* SiH4 adsorbed on the Mo(321) surface with 1.8 preadsorbed acetylacetonate ligands per nm², 1.67 nm² cell, acac: acetylacetonate: rev-vdW-DF2 (remark: an adsorbed state may be short-lived; it may split as it lands; the layer has a lower arrangement that the search missed) net adsorbate charge (Bader partitioning of the electron density) -0.92 e, ΔΦ_ads 0.05 eV, highest adsorbate normal-mode frequency (harmonic approximation) 2056 1/cm
* SiCl2* on Mo3Si(110) (Si-terminated) with 14.8 N per nm² pre-adsorbed, 1.35 nm² cell: rev-vdW-DF2 (remark: the surface itself rearranges; the layer has a lower arrangement that the search missed; may include a further rebuilding of the surface) net adsorbate charge (Bader partitioning of the electron density) -0.08 e, ΔΦ_ads -0.10 eV, highest adsorbate normal-mode frequency (harmonic approximation) 523 1/cm
* CCHCH2CHCCHCHC_ads on platinum (111): rev-vdW-DF2 net adsorbate charge (Bader partitioning of the electron density) -0.31 e, ΔWF on adsorption, 1.29 nm² per adsorbate -1.16 eV, highest adsorbate normal-mode frequency (harmonic approximation) 3094 1/cm
* CoCl* on CoSi2(111) (Si-terminated) with 5.4 Co per nm² pre-adsorbed, 1.12 nm² cell: rev-vdW-DF2 net adsorbate charge (Bader partitioning of the electron density) -0.23 e, ΔΦ_ads 0.26 eV, highest adsorbate normal-mode frequency (harmonic approximation) 329 1/cm
* HCO* on dmpd-precovered Ru(0001) (1.3 dmpd/nm²), 1.59 nm² cell, dmpd: 2,4-dimethylpentadienyl: rev-vdW-DF2 (remark: an adsorbed state may be short-lived) net adsorbate charge (Bader partitioning of the electron density) -0.48 e, ΔΦ_ads -0.02 eV, highest adsorbate normal-mode frequency (harmonic approximation) 2817 1/cm
* ZrCl4 adsorbed on bare rutile GeO2(110), coverage 0.93 per nm², intact: r²SCAN+rVV10 Bader net charge on the adsorbed molecule or its fragments 0.17 e, shift in the local vacuum level above the surface upon adsorption 0.34 eV
* SiH3 adsorbed on the W-precovered (18.5 nm⁻²), Si-terminated (112) surface of tetragonal WSi2, 1.24 nm² cell: rev-vdW-DF2 (remark: an adsorbed state may be short-lived; the layer is metastable) net adsorbate charge (Bader partitioning of the electron density) -0.52 e, ΔΦ_ads 0.07 eV, highest adsorbate normal-mode frequency (harmonic approximation) 2135 1/cm
* SiHCl2 at Ni-terminated Ni2Si(100) (δ phase, b < a < c axis convention) precovered by 5.7 Cl per nm², 1.05 nm² cell: rev-vdW-DF2 (remark: the layer rearranges into a higher form than its reference, and a lower one may exist) net adsorbate charge (Bader partitioning of the electron density) 0.09 e, ΔΦ_ads -0.22 eV, highest adsorbate normal-mode frequency (harmonic approximation) 1595 1/cm
* AlH(CH3)2 on the CO-modified RuAl(100) slab (aluminum termination, initial CO surface density 11.2 per nm²), 1.07 nm² cell: rev-vdW-DF2 (remark: an adsorbed state may be short-lived) net adsorbate charge (Bader partitioning of the electron density) 0.06 e, ΔΦ_ads 0.14 eV, highest adsorbate normal-mode frequency (harmonic approximation) 3019 1/cm
* CO on α-quartz SiO2(0001) with 9.7 F per nm², coverage 0.70 per nm², intact: r²SCAN+rVV10 Bader net charge on the adsorbed molecule or its fragments 0.02 e, shift in the local vacuum level above the surface upon adsorption -0.05 eV
* HNMe2 adsorbed on AlN(10-10), with one OH on each top Al and one H on each top N, coverage 1.08 per nm², intact: r²SCAN+rVV10 (remark: the surface is metastable, as it has a lower form) Bader net charge on the adsorbed molecule or its fragments 0.05 e, shift in the local vacuum level above the surface upon adsorption -0.38 eV
* Al(dmap) adsorbed on Al-terminated NiAl(100), dmap: 1-dimethylamino-2-propoxide: rev-vdW-DF2 net adsorbate charge (Bader partitioning of the electron density) -0.36 e, ΔWF on adsorption, 1.0 nm² per adsorbate -1.76 eV, highest adsorbate normal-mode frequency (harmonic approximation) 3037 1/cm
* SiMe3Cl adsorbed on a free monolayer of MoSe2, coverage 0.66 per nm², intact: r²SCAN+rVV10 Bader net charge on the adsorbed molecule or its fragments -0.01 e, shift in the local vacuum level above the surface upon adsorption -0.28 eV
* Ru(acac)3 adsorbed on hydroxylated anatase TiO2(001), with 4.7 terminal OH per nm², coverage 0.39 per nm², intact: r²SCAN+rVV10 (remark: the gap nearly closes, so it's sensitive to the cell and method; the real surface's reconstruction is left out) Bader net charge on the adsorbed molecule or its fragments 0.09 e, shift in the local vacuum level above the surface upon adsorption -0.69 eV, absolute value of the Hirshfeld magnetic moment on the adsorbate 1.00 Bohr magnetons
* nitrogen adatom on Si-terminated TaSi2(10-12) bearing 7.9 preadsorbed Si atoms per square nanometre, 1.53 nm² cell: rev-vdW-DF2 (remark: the surface itself rearranges) net adsorbate charge (Bader partitioning of the electron density) -2.03 e, ΔΦ_ads -0.05 eV, highest adsorbate normal-mode frequency (harmonic approximation) 730 1/cm
* SiH3CH3 adsorbed on Si-terminated NiSi2(111) precovered with 5.2 CH3 per nm², 1.15 nm² cell: rev-vdW-DF2 net adsorbate charge (Bader partitioning of the electron density) -0.02 e, ΔΦ_ads 0.01 eV, highest adsorbate normal-mode frequency (harmonic approximation) 3020 1/cm